Calculated properties

At the RPBE//rev-vdW-DF2 level, CC(O)CHC(C)O on Mo(111) (remark: the same calculation in rev-vdW-DF2 missed its lab check) shows a formation energy (gas-phase references: CH4, H2O, H2) of 6.86 eV.